{"formula": "oxygen vacancy in amorphous mixed Ga–Zn oxide, metal ratio Ga:Zn = 1:2", "case": "electron chemical potential at the CBM, ½O₂ as the reservoir", "xc": "HSE06 (relaxed in HSE06)", "remark": "a learned potential made the glass; not checked against measurements", "standard deviation over samples of the formation energy at the most stable site (charge +2) [eV]": 0.29, "standard deviation over samples of the formation energy at the most stable site (charge 0) [eV]": 0.10}
{"formula": "Ge(111) whose outermost Ge atoms each hold one H", "case": "reaction Ge-H* + SiMe3(NMe2) → Ge-SiMe3* + HNMe2 (ligand exchange on a hydrogen-ended surface), in-plane supercell area 1.25 nm²", "xc": "rev-vdW-DF2//r2SCAN+rVV10", "remark": "not checked against measurements", "activation barrier (from the adsorbed state) [eV]": 0.99, "transition-state energy (relative to the separated reactants) [eV]": 0.59, "reverse barrier (from the adsorbed products) [eV]": 0.97, "overall barrier (largest rise from any state to a later one, desorption included) [eV]": 0.99}